Sc4Rh2CoPd in R-3m, (10-10) surface, 3.9 Å film; PET-OMat-S (machine-learned potential); E_surf: 1.52 J/m2
Cs2I4Te(101) slab in I4/mmm, #139, d_slab = 19.3 Å; r2SCAN; E_surf: 0.07 J/m2
barium hexaboride (BaB6) in Pm-3m, #221, (110) surface plane, d_slab = 12.0 Å; r2SCAN; E_surf: 2.76 J/m2
BaGeZn(11-20) slab in P63/mmc, #194, d_slab = 8.8 Å; PBEsol+D3(BJ) (remark: doubtful: it includes the strain energy of another functional's geometry); E_surf: 1.04 J/m2
Cs3Rb2AuBi2 in R-3m, (10-10) surface, 5.5 Å film; PET-OMat-S (machine-learned potential); E_surf: 0.16 J/m2
Zr2NbBi in P4/mmm, (110) surface, 10.4 Å film; MACE-MPA-0 (machine-learned potential); E_surf: 1.14 J/m2
Cu3Pt(0001) slab in P63/mmc, #194, d_slab = 8.4 Å; MEAM (force field); E_surf: 1.38 J/m2
AgScTe2(001) slab in P-421m, #113, d_slab = 9.1 Å; PET-OMat-S+D3(BJ) (machine-learned potential); E_surf: 0.52 J/m2
InSbSn2(110) slab in I-42d, #122, d_slab = 4.6 Å; mBEEF (remark: doubtful: it includes the strain energy of another functional's geometry); E_surf: 0.49 J/m2
CaO3 in Aea2, (010) surface, 9.1 Å film; HSE06; E_surf: 0.58 J/m2
InNbTi2(110) slab in Fm-3m, #225, d_slab = 6.9 Å; MS-PBEl (remark: doubtful: it includes the strain energy of another functional's geometry); E_surf: 1.91 J/m2
In5ScZr4(101) slab in P4/mmm, #123, d_slab = 9.3 Å; PET-OMat-S (machine-learned potential); E_surf: 1.27 J/m2